Simulation summary

diamond-cubic Ge (space group Fd-3m), interstitial Ni, at the measured lattice, charge 0, atom: Ge with 1 Ni at 2.40 Å and 4 Ge at 2.44 to 2.51 Å, 2.4 Å from the defect | PBEsol ΔSCF on r²SCAN geometries (remark: such values missed their lab check; one k-point can split like atoms by about 0.3 eV) | Ge 2p core-electron binding energy shift (ΔCEBE) relative to the pristine lattice -0.07 eV
commensurately grown Si0.5Ge0.5 on the (001) surface of silicon, Ge atom (bonded to 2 Si at 2.41 to 2.53 Å and 1 Ge at 2.45 Å; 2.1 Å from the defect's centre; 6.3 Å into the Si0.5Ge0.5 from the interface) at a Ge vacancy (charge 0; 7.8 Å into the Si0.5Ge0.5 from the interface) in a stack | PBEsol ΔSCF on HSE06 geometries (remark: atoms' shifts narrowly missed their lab check; one small model of the interface) | Ge 2p core-level shift relative to the same atom in the defect-free structure -0.25 eV | ΔEB^initial(Ge 2p) vs. the same atom without the defect 0.03 eV | ΔEB^final(Ge 2p), screening term only, vs. the same atom without the defect -0.28 eV
GeO2-covered Ge(001), Ge atom (bonded to 1 O at 1.80 Å and 2 Ge at 2.59 to 2.62 Å; 0.0 Å from the defect's centre; 0.3 Å into the Ge from the interface) at a Ge dangling bond (backed by two Ge and one O) (charge -1; 0.3 Å into the Ge from the interface) in a stack | HSE06 ΔSCF (remark: atoms' shifts narrowly missed their lab check; one small model of the interface) | Ge 2p core-level shift relative to the same atom in the defect-free structure -1.04 eV
cubic Y2O3, complex of a substitutional F impurity at the O site and a substitutional Ge impurity at the Y site (FO–GeY), charge -2, on the Y site with 6 O at 2.25 to 2.33 Å, atom: Ge with 2 O at 1.96 to 1.99 Å, part of the defect | PBEsol ΔSCF on r²SCAN geometries (remark: such values missed their lab check) | Ge 2p XPS chemical shift vs. Ge on the Y site (q = +1) -3.39 eV